DFT results

crystal	symmetry	theory	result
TiSnBi	Fddd	r2SCAN meta-GGA	unscreened plasma energy of the conduction electrons 3.16 eV; smallest eigenvalue of the unscreened plasma frequency tensor 2.75 eV; lowest plasmon energy ħω_pl 15.54 eV; solar absorptance of an opaque sample 41 %; luminous transmittance of a 10 nm thick film 19 %; width of the energy range where the principal components of Re ε differ in sign 0.00 eV
tetragonal Au4MnMg	P4/mmm, #123	r2SCAN meta-GGA	Fermi-level DOS including spin-orbit effects 0.32 per eV per atom
orthorhombic AuAg4Pd3	Immm, #71	r2SCAN meta-GGA	mean atoms-in-molecules (AIM) charge on Pd -0.11 e; mean atoms-in-molecules (AIM) charge on Ag 0.14 e; mean atoms-in-molecules (AIM) charge on Au -0.23 e
orthorhombic Sb2SeS2	Pnma, #62	r2SCAN+rVV10	ΔE(VB1–VB2) 0.00 eV